compound  symmetry  system  theory  result
CoGeO3  C2/c  at 300 K  r2SCAN+U  lattice thermal conductivity along the a axis 7.7 W/m-K; κ_ph ∥ b 7.3 W/m-K; κ_L,c 11 W/m-K
gamma-Si3N4  Fd-3m, no. 227  hole carriers  r2SCAN with spin–orbit coupling  S (600 K, doping 1e+18 cm⁻³) 796 μV K⁻¹; S (600 K, doping 1e+19 cm⁻³) 598 μV K⁻¹; S (600 K, doping 1e+20 cm⁻³) 400 μV K⁻¹; S (600 K, doping 1e+21 cm⁻³) 205 μV K⁻¹